First-principles data

Compound, Case, Theory, Remark, Result
clean NiAl(110) slab, "C atom (bonded to O and Cr, and to Ni of the surface; one of 2 alike) of intact adsorbed Cr(CO)6, θ = 1.08 nm⁻²", RPBE ΔSCF on r2SCAN+rVV10 geometries, "not checked against measurements; at best metastable, as a reacted form is lower", "C 1s CLS with the bare substrate's work function added, vs. gaseous Cr(CO)₆ (C site bonded to O and Cr) -3.20 eV"
the reaction cyclo[C(CH2CH3)CH2CH2CH2CH2CH2]* → cyclo[C(CH2CH3)CH2CH2CH2CH2CH]* + H* on Ru(0001), -, r2SCAN+rVV10//rev-vdW-DF2, the same calculation in rev-vdW-DF2 missed its lab check, activation barrier relative to the adsorbed reactant 0.52 eV
the gas-phase dissociation MoBr2(CO)4 → MoBr2(CO)3 + CO, -, PBE0-D3(BJ)//ωB97X-D3(BJ), not checked against measurements; a ground state's spin is unsure, bond dissociation energy at 0 K 1.14 eV
amorphous Ga-Zn-O with Ga:Zn = 5:1, "O atom (bonded to 4 Ga; 3.13 Å from the defect) at an O vacancy (charge 0; the missing O was bonded to 3 Ga; nearest metals Ga at 1.5 Å, Ga at 1.9 Å, Ga at 2.5 Å, Ga at 3.1 Å and Ga at 3.5 Å)", r2SCAN, not checked against measurements; a learned potential made the glass; with the core hole its sign may differ, "initial-state oxygen 1s core-electron binding energy minus its mean value in the film without defects -0.26 eV; O 1s BE shift (initial state only, same atom, defective minus pristine) -0.14 eV"
gaseous Ni(CO), name: carbonylnickel, ωB97M-V without VV10//ωB97X-D3(BJ), -, permanent electric dipole moment 3.12 D
aqueous [GaF(OH)(H2O)4]⁺, "octahedral, singlet", B3LYP-D4/C-PCM with no outer waters, -, d(O–H) of the most positively charged hydrogen 0.972 Å; ZPE 299.8 kJ/mol; ligancy of Ga 6
polar orthorhombic (Pca21) Hf0.5Zr0.5O2 with Fe on 18.8% of the cation sites and compensating vacancies on 4.69% of the O sites, "stress-free, one quasi-random Hf13Zr13Fe6O61 cell, single domain, axis 1 the long one and 3 along the polarization as counted from fluorite", r2SCAN, not checked against measurements; an electronic state is unsure, "piezoelectric strain coefficient d33 -2.4 pm/V; piezoelectric strain coefficient d31 -3.2 pm/V; piezoelectric strain coefficient d32 -1.6 pm/V; piezoelectric strain coefficient d15 -3.3 pm/V; piezoelectric strain coefficient d24 9.5 pm/V; d33,f of a substrate-clamped film along the c axis -3.88 pm/V"
amorphous In-Ga-Zn oxide (In:Ga:Zn = 2:1:2), "O atom (bonded to 2 In and 1 Ga; 2.06 Å from the defect) at an O vacancy (charge +2; the missing O was bonded to 1 Ga and 3 Zn; nearest metals Ga at 1.8 Å, Zn at 2.0 Å, Zn at 2.2 Å, Zn at 2.7 Å and In at 3.6 Å)", HSE06 on r2SCAN geometries, such values missed their lab check; a learned potential made the glass, C_Q(¹⁷O) 4.97 MHz